Formula & Symmetry & Method & Remark & Alloy formation enthalpy from the Cmmm parent compounds AlNbO₄ and AlTaO₄ [meV per atom] \\
\hline
Al₂NbO₈Ta & Immm & PBEsol & doubtful: the cell and its end members may not have kept one structure & 0.204 \\